Calculated properties

reaction Ru(CH2CHCHCH2)(PhEt)* + O* → Ru(cyclo[C(CHCH3)CHCHCHCHCH])(CH2CHCHCH2)* + OH* on Ru(0001) precovered with 7.5 O per nm², 1.59 nm² cell, PhEt: ethylbenzene | RPBE//rev-vdW-DF2 (remark: the barrier may be far too high, as the path may not begin at the reactant's lowest pose; the barrier may be too low, as DFT didn't follow the whole path; the clean surface's cell may differ in width) | energy of the transition state less that on the clean surface, both relative to the gas: 1.91 eV
Langmuir–Hinshelwood step H$_2$O$_2$* + O* → OOH* + OH* on the (110) surface of Mo precovered with 10.7 O per nm², 1.12 nm² cell | r2SCAN+rVV10//rev-vdW-DF2 (remark: the same calculation in rev-vdW-DF2 missed its lab check on clean surfaces' barriers; the layer has a lower arrangement that the search missed; the layer rearranges into a higher form than its reference, and a lower one may exist; only an estimate, as no saddle converged; the clean surface's value is doubtful) | energy of the transition state less that on the clean surface, both relative to the gas: 0.59 eV